First-principles data

Q: What does PBEsol on rescaled r2SCAN geometries give for H bound to the Hf vacancy in hafnium(IV) carbide in Fm-3m, no. 225 (5 Hf neighboring H, with off-lattice displacement of host C) (remark: not checked against measurements; the lone vacancy reconstructs, with host C displaced off the lattice sites)?
A: The E_b of interstitial H to the vacancy (no ZPE, E_b > 0 for attraction) is 1.92 eV and the H–vacancy binding energy (relative to interstitial H, positive for attraction, with r2SCAN ZPE correction) is 2.08 eV.

Q: What does r2SCAN give for H bound to the Si vacancy in dipalladium silicide in P-62m, no. 189 (most stable of the nonequivalent Si vacancy sites, H neighboring 3 Pd) (remark: not checked against measurements)?
A: The E_b of interstitial H to the vacancy (no ZPE, E_b > 0 for attraction) is 0.77 eV and the E_bind(H_i–vacancy) incl. ZPE (attraction positive) is 0.76 eV.

Q: What does RPBE on rescaled r2SCAN geometries give for H trapped at a vacancy in W in Im-3m (H next to 5 W) (remark: it has a very soft mode at the vacancy, so its vibrations are rough)?
A: The H–vacancy binding energy (relative to interstitial H, positive for attraction, with r2SCAN ZPE correction) is 1.33 eV.

Task: estimate the r2SCAN+rVV10 on rescaled r2SCAN geometries result for H bound to the Ti vacancy in titanium disilicide in Cmcm, no. 63 (H with 2 Si and 2 Ti neighbors) (remark: not checked against measurements).
Answer: E_b of interstitial H to the vacancy (no ZPE, E_b > 0 for attraction) 0.34 eV and H–vacancy binding energy (relative to interstitial H, positive for attraction, with r2SCAN ZPE correction) 0.38 eV

Q: What does r2SCAN+rVV10 on rescaled r2SCAN geometries give for H trapped at a vacancy of N in V2N in P-31m (the lowest of the inequivalent N sites, H next to 6 V) (remark: not checked against measurements)?
A: The E_b of interstitial H to the vacancy (no ZPE, E_b > 0 for attraction) is 0.61 eV and the H–vacancy binding energy (relative to interstitial H, positive for attraction, with r2SCAN ZPE correction) is 0.60 eV.

Q: What does r2SCAN give for H bound to the Ti vacancy in Al1 C1 Ti2 in P6_3/mmc, no. 194 (H coordinated by 3 Ti, one Al displaced from its lattice site onto the Ti sublattice) (remark: not checked against measurements; the lone vacancy reconstructs, with one Al atom moved from its own site to a site of Ti)?
A: The E_b of interstitial H to the vacancy (no ZPE, E_b > 0 for attraction) is 0.81 eV and the E_bind(H_i–vacancy) incl. ZPE (attraction positive) is 0.85 eV.

Task: estimate the RPBE on rescaled r2SCAN geometries result for H bound to the Al vacancy in scandium trialuminide in Pm-3m, no. 221 (H with 1 Al and 2 Sc neighbors) (remark: not checked against measurements).
Answer: E_b of interstitial H to the vacancy (no ZPE, E_b > 0 for attraction) 0.59 eV and H–vacancy binding energy (relative to interstitial H, positive for attraction, with r2SCAN ZPE correction) 0.61 eV

Task: estimate the RPBE on rescaled r2SCAN geometries result for H bound to the Al vacancy in Al3 Ni2 in P-3m1, no. 164 (most stable of the nonequivalent Al vacancy sites, H neighboring 1 Ni) (remark: not checked against measurements; includes the vacancy's move to another kind of site).
Answer: E_b of interstitial H to the vacancy (no ZPE, E_b > 0 for attraction) 0.65 eV and H–vacancy binding energy (relative to interstitial H, positive for attraction, with r2SCAN ZPE correction) 0.69 eV

Task: estimate the PBEsol on rescaled r2SCAN geometries result for H bound to the Ru vacancy in Ru1 Ti1 in Pm-3m, no. 221 (H with 1 Ru and 4 Ti neighbors) (remark: not checked against measurements).
Answer: E_b of interstitial H to the vacancy (no ZPE, E_b > 0 for attraction) 0.92 eV and H–vacancy binding energy (relative to interstitial H, positive for attraction, with r2SCAN ZPE correction) 0.95 eV

Q: What does RPBE on rescaled r2SCAN geometries give for H trapped at a vacancy of O in IrO2 in P42/mnm (H next to 3 Ir and 1 O) (remark: not checked against measurements)?
A: The E_b of interstitial H to the vacancy (no ZPE, E_b > 0 for attraction) is 0.71 eV and the H–vacancy binding energy (relative to interstitial H, positive for attraction, with r2SCAN ZPE correction) is 0.87 eV.

Task: estimate the PBEsol on rescaled r2SCAN geometries result for H bound to the Ni vacancy in trinickel silicide in Pm-3m, no. 221 (H coordinated by 5 Ni) (remark: not checked against measurements).
Answer: E_b of interstitial H to the vacancy (no ZPE, E_b > 0 for attraction) 0.43 eV and H–vacancy binding energy (relative to interstitial H, positive for attraction, with r2SCAN ZPE correction) 0.44 eV

Task: estimate the r2SCAN+rVV10 on rescaled r2SCAN geometries result for the H–vacancy complex in osmium in P6_3/mmc, no. 194 (H coordinated by 3 Os).
Answer: E_b of interstitial H to the vacancy (no ZPE, E_b > 0 for attraction) 0.97 eV and H–vacancy binding energy (relative to interstitial H, positive for attraction, with r2SCAN ZPE correction) 0.96 eV

Q: What does PBEsol on rescaled r2SCAN geometries give for H bound to the Ti vacancy in Al1 N2 Ti1 in I4_1/amd, no. 141 (H coordinated to 1 N, one Al atom shifted from its own site onto the Ti sublattice) (remark: not checked against measurements; the lone vacancy reconstructs, with one Al atom moved from its own site to a site of Ti)?
A: The E_b of interstitial H to the vacancy (no ZPE, E_b > 0 for attraction) is 2.16 eV and the H–vacancy binding energy (relative to interstitial H, positive for attraction, with r2SCAN ZPE correction) is 2.14 eV.

Q: What does r2SCAN+rVV10 on rescaled r2SCAN geometries give for the H–vacancy complex in gold in Fm-3m, no. 225 (H coordinated by 3 Au)?
A: The E_b of interstitial H to the vacancy (no ZPE, E_b > 0 for attraction) is 0.35 eV and the H–vacancy binding energy (relative to interstitial H, positive for attraction, with r2SCAN ZPE correction) is 0.33 eV.

Q: What does r2SCAN+rVV10 on rescaled r2SCAN geometries give for H bound to the C vacancy in tungsten hemicarbide in P-31m, no. 162 (most stable of the nonequivalent C vacancy sites, H neighboring 6 W) (remark: not checked against measurements)?
A: The E_b of interstitial H to the vacancy (no ZPE, E_b > 0 for attraction) is 0.50 eV and the H–vacancy binding energy (relative to interstitial H, positive for attraction, with r2SCAN ZPE correction) is 0.45 eV.

Task: estimate the RPBE on rescaled r2SCAN geometries result for H trapped at a vacancy of Si in RuSi in Pm-3m (H next to 2 Ru and 2 Si) (remark: not checked against measurements).
Answer: E_b of interstitial H to the vacancy (no ZPE, E_b > 0 for attraction) 1.12 eV and H–vacancy binding energy (relative to interstitial H, positive for attraction, with r2SCAN ZPE correction) 1.17 eV

Task: estimate the RPBE on rescaled r2SCAN geometries result for H trapped at a vacancy of Si in RhSi in Pnma (H next to 3 Rh) (remark: not checked against measurements).
Answer: E_b of interstitial H to the vacancy (no ZPE, E_b > 0 for attraction) 1.01 eV and H–vacancy binding energy (relative to interstitial H, positive for attraction, with r2SCAN ZPE correction) 1.01 eV

Q: What does PBEsol on rescaled r2SCAN geometries give for H bound to the Ti vacancy in titanium trialuminide in I4/mmm, no. 139 (H with 1 Ti and 3 Al neighbors) (remark: not checked against measurements; a site further from the vacancy may bind it more)?
A: The E_b of interstitial H to the vacancy (no ZPE, E_b > 0 for attraction) is -0.09 eV and the H–vacancy binding energy (relative to interstitial H, positive for attraction, with r2SCAN ZPE correction) is -0.08 eV.

Task: estimate the PBEsol on rescaled r2SCAN geometries result for H bound to the C vacancy in tantalum(IV) carbide in Fm-3m, no. 225 (H coordinated by 6 Ta) (remark: not checked against measurements).
Answer: E_b of interstitial H to the vacancy (no ZPE, E_b > 0 for attraction) 2.14 eV and H–vacancy binding energy (relative to interstitial H, positive for attraction, with r2SCAN ZPE correction) 2.32 eV

Q: What does r2SCAN give for H bound to the Zr vacancy in zirconium disilicide in Cmcm, no. 63 (H with 1 Si and 1 Zr neighbors) (remark: not checked against measurements)?
A: The E_b of interstitial H to the vacancy (no ZPE, E_b > 0 for attraction) is 0.49 eV.

Q: What does r2SCAN+rVV10 on rescaled r2SCAN geometries give for H bound to the N vacancy in niobium(III) nitride in P-6m2, no. 187 (H with 6 Nb and 2 N neighbors) (remark: not checked against measurements)?
A: The E_b of interstitial H to the vacancy (no ZPE, E_b > 0 for attraction) is 0.50 eV and the H–vacancy binding energy (relative to interstitial H, positive for attraction, with r2SCAN ZPE correction) is 0.66 eV.

Q: What does r2SCAN give for H bound to the C vacancy in vanadium aluminium carbide in P6_3/mmc, no. 194 (H coordinated by 6 V) (remark: not checked against measurements)?
A: The E_b of interstitial H to the vacancy (no ZPE, E_b > 0 for attraction) is 1.21 eV and the E_bind(H_i–vacancy) incl. ZPE (attraction positive) is 1.21 eV.

Q: What does PBEsol on rescaled r2SCAN geometries give for H trapped at a vacancy of Al in PtAl2 in Fm-3m (H next to 1 Pt and 1 Al) (remark: not checked against measurements)?
A: The E_b of interstitial H to the vacancy (no ZPE, E_b > 0 for attraction) is 0.55 eV and the H–vacancy binding energy (relative to interstitial H, positive for attraction, with r2SCAN ZPE correction) is 0.55 eV.

Q: What does PBEsol on rescaled r2SCAN geometries give for H trapped at a vacancy in V in Im-3m (H next to 5 V) (remark: run without spin, though r2SCAN would give the crystal moments)?
A: The E_b of interstitial H to the vacancy (no ZPE, E_b > 0 for attraction) is 0.38 eV and the H–vacancy binding energy (relative to interstitial H, positive for attraction, with r2SCAN ZPE correction) is 0.45 eV.

Task: estimate the r2SCAN result for H bound to the N vacancy in C1 N1 Ti2 in I4_1/amd, no. 141 (H coordinated by 6 Ti) (remark: not checked against measurements).
Answer: E_b of interstitial H to the vacancy (no ZPE, E_b > 0 for attraction) 2.19 eV and E_bind(H_i–vacancy) incl. ZPE (attraction positive) 2.35 eV

Task: estimate the PBEsol on rescaled r2SCAN geometries result for H bound to the Ta vacancy in tantalum(III) nitride in P-6m2, no. 187 (H with 2 Ta and 4 N neighbors) (remark: not checked against measurements).
Answer: E_b of interstitial H to the vacancy (no ZPE, E_b > 0 for attraction) 1.24 eV and H–vacancy binding energy (relative to interstitial H, positive for attraction, with r2SCAN ZPE correction) 1.28 eV

Q: What does RPBE on rescaled r2SCAN geometries give for H bound to the Zr vacancy in zirconium boride in P6/mmm, no. 191 (H coordinated by 1 B) (remark: not checked against measurements)?
A: The E_b of interstitial H to the vacancy (no ZPE, E_b > 0 for attraction) is 1.17 eV and the H–vacancy binding energy (relative to interstitial H, positive for attraction, with r2SCAN ZPE correction) is 1.21 eV.

Task: estimate the RPBE on rescaled r2SCAN geometries result for H bound to the Sc vacancy in Al1 Sc1 in Pm-3m, no. 221 (H with 2 Al and 3 Sc neighbors) (remark: not checked against measurements).
Answer: E_b of interstitial H to the vacancy (no ZPE, E_b > 0 for attraction) 0.08 eV and H–vacancy binding energy (relative to interstitial H, positive for attraction, with r2SCAN ZPE correction) 0.06 eV

Task: estimate the RPBE on rescaled r2SCAN geometries result for H bound to the Nb vacancy in niobium trialuminide in I4/mmm, no. 139 (H coordinated by 4 Al) (remark: not checked against measurements).
Answer: E_b of interstitial H to the vacancy (no ZPE, E_b > 0 for attraction) 0.22 eV and H–vacancy binding energy (relative to interstitial H, positive for attraction, with r2SCAN ZPE correction) 0.27 eV

Task: estimate the r2SCAN result for H trapped at a vacancy of V in VSi2 in P6222 (H next to 1 V and 2 Si) (remark: not checked against measurements).
Answer: E_b of interstitial H to the vacancy (no ZPE, E_b > 0 for attraction) 0.46 eV and E_bind(H_i–vacancy) incl. ZPE (attraction positive) 0.49 eV

Q: What does RPBE on rescaled r2SCAN geometries give for H bound to the Ti vacancy in dititanium nitride in P4_2/mnm, no. 136 (H with 3 Ti and 1 N neighbors) (remark: not checked against measurements)?
A: The E_b of interstitial H to the vacancy (no ZPE, E_b > 0 for attraction) is 0.34 eV and the H–vacancy binding energy (relative to interstitial H, positive for attraction, with r2SCAN ZPE correction) is 0.36 eV.

Q: What does RPBE on rescaled r2SCAN geometries give for H bound to the Mo vacancy in Al1 Mo3 in Pm-3n, no. 223 (H with 3 Mo and 1 Al neighbors) (remark: not checked against measurements)?
A: The E_b of interstitial H to the vacancy (no ZPE, E_b > 0 for attraction) is 0.81 eV and the H–vacancy binding energy (relative to interstitial H, positive for attraction, with r2SCAN ZPE correction) is 0.84 eV.